Calculated properties

Q: What does r2SCAN+rVV10 give for F$_{2}$ on an otherwise clean Rh(111) surface (coverage 1.01 per nm², reacted: split into 2 × F (on Rh), 1 F-F bond opened)?
A: The shortest bond from adsorbate F to surface Rh is 2.19 Å.